First-principles data

formula; space group; functional; result
Sc2MgCo5B2; P4/mbm, tetragonal; r2SCAN; "magnetization 0.024 T; spin polarisation at the Fermi level -6 %"
cobalt(III) phosphate (CoPO4); Pna2_1, orthorhombic; r²SCAN+U; "elastic constant C11 14.2 GPa; elastic constant C12 -0.7 GPa; elastic constant C13 3.5 GPa; elastic constant C22 9.6 GPa; elastic constant C23 -0.8 GPa; elastic constant C33 24.3 GPa"
CeZr2GeO8; I-42m, tetragonal; r2SCAN; "⟨V_Bader⟩(Ce) 14.4 Å3; ⟨V_Bader⟩(Zr) 10.2 Å3; ⟨V_Bader⟩(Ge) 7.0 Å3; ⟨V_Bader⟩(O) 12.4 Å3"
MgCuAu4Al2; R-3m, rhombohedral; r2SCAN; "imaginary part of the interband dielectric function at 3 eV 8.5; imaginary part of the interband dielectric function at 5 eV 3.5"